Simulation summary

Calculations on an O atom (bonded to 3 In and 1 Ga at 1.87 to 2.47 Å) in am-InGaZnO₄ (defect-free, melt-quenched sample 5) with r2SCAN (remark: such values missed their lab check; a learned potential made the glass) yield a ¹⁷O NMR quadrupolar coupling parameter C_Q of 2.92 MHz and a quadrupole asymmetry parameter η of 0.66.